Calculated properties

hexagonal LaRhS (space group P$\bar{6}$m2, #187) | DFT-r2SCAN | average QTAIM charge of La 1.60 e | average QTAIM charge of Rh -0.58 e | average QTAIM charge of S -1.02 e
monoclinic YSc$_{2}$Au$_{6}$ (space group C2/m, #12) | DFT-r2SCAN | density of states at the Fermi level 0.44 per eV per atom
orthorhombic Ta$_{5}$VRu$_{6}$ (space group Immm, #71) | DFT-r2SCAN | C44 105 GPa | C55 151 GPa | C66 79.8 GPa
monoclinic K$_{3}$NiPd$_{2}$O$_{6}$ (space group C2/m, #12) | r²SCAN+U | average atomic basin volume of potassium from Bader analysis 16.1 Å³ | average atomic basin volume of nickel from Bader analysis 9.7 Å³ | average atomic basin volume of palladium from Bader analysis 12.4 Å³ | average atomic basin volume of oxygen from Bader analysis 11.8 Å³
rhombohedral PbBi$_{2}$CdO$_{6}$ (space group R3, #146) | r²SCAN shifted to the HSE06 gap | long-wavelength limit of the optical refractive index n$_{∞}$ 2.35 | ion-clamped dielectric constant 5.53 | 589 nm refractive index 2.49 | static electronic birefringence 0.081 | Δn(589 nm) 0.110 | ν$_{d}$ 12
monoclinic K$_{2}$UGeS$_{4}$ (space group P2/m, #10) | r²SCAN+rVV10 | E$_{hull}$ 66 meV atom⁻¹ | cohesive energy E$_{c}$ 4.37 eV per atom | mass density 4.23 g/cc | formation enthalpy with spin-orbit coupling -1.339 eV per atom
rhombohedral Cu$_{6}$PS$_{5}$Br (space group R3c, #161) | DFT-r2SCAN | average atomic basin volume of copper from Bader analysis 13.7 Å³ | average atomic basin volume of phosphorus from Bader analysis 10.3 Å³ | average atomic basin volume of sulfur from Bader analysis 20.5 Å³ | average atomic basin volume of bromine from Bader analysis 29.9 Å³
orthorhombic TiGeSe$_{4}$ (space group Cmc2$_{1}$, #36) | r²SCAN+rVV10 shifted to the HSE06 gap | long-wavelength limit of the optical refractive index n$_{∞}$ 3.25 | ion-clamped dielectric constant 10.6 | 589 nm refractive index 3.61 | static electronic birefringence 0.405 | Δn(589 nm) 0.334 | direct absorption onset at α = 1 μm⁻¹ 1.33 eV
monoclinic Ti$_{2}$W$_{3}$Si$_{4}$ (space group P2$_{1}$/c, #14) | DFT-r2SCAN | average atomic basin volume of titanium from Bader analysis 10.6 Å³ | average atomic basin volume of tungsten from Bader analysis 16.3 Å³ | average atomic basin volume of silicon from Bader analysis 15.5 Å³
monoclinic BiCdO$_{2}$At (space group P2$_{1}$/m, #11) | r²SCAN+rVV10 shifted to the HSE06 gap | computed absorption onset relative to the band gap 0.40 eV | direct absorption onset at α = 10 μm⁻¹ 3.74 eV | optical absorption coefficient for vertical transitions at a wavelength of 589 nm 0.00 per μm | η$_{max}$ of an ideal 0.5 μm thick solar cell (direct transitions only) 6.5 %
C13H15Fe2O6PS2 (space group P-1) | r²SCAN+rVV10 | electric field gradient V$_{zz}$ at P -4.95 ×10²¹ V/m² | EFG asymmetry (P) 0.08
monoclinic CaAgGa (space group C2/m, #12) | DFT-r2SCAN | ε″ (interband, 0.5 eV) 50 | ε″ (interband, 0.75 eV) 39 | ε″ (interband, 1 eV) 33 | ε″ (interband, 1.25 eV) 26 | ε″ (interband, 1.5 eV) 20 | ε″ (interband, 2 eV) 19
ThNi2Ge2 (space group I4/mmm) | DFT-r2SCAN | electric field gradient V$_{zz}$ at Th -4.02 ×10²¹ V/m² | EFG asymmetry (Th) 0.00 | Th quadrupolar coupling constant C$_{Q}$ (absolute value) 302 MHz | highest Th NQR frequency 90.7 MHz | electric field gradient V$_{zz}$ at Ni 0.60 ×10²¹ V/m² | EFG asymmetry (Ni) 0.00
Ca2Ni (space group C2/m) | r²SCAN+rVV10 | CIE L* 80 | color coordinate a* -1 | CIE 1976 b* coordinate 0.00 | CIELAB chroma C* 1
tetragonal Sr$_{2}$Ir$_{4}$ZnGa$_{3}$ (space group P$\bar{4}$m2, #115) | DFT-r2SCAN | ε″ (interband, 3 eV) 13 | ε″ (interband, 5 eV) 4.8
ZrPdAl2 (space group Pnma) | DFT-r2SCAN | real permittivity ε′ at 633 nm -0.16 | Im(ε) at 633 nm 27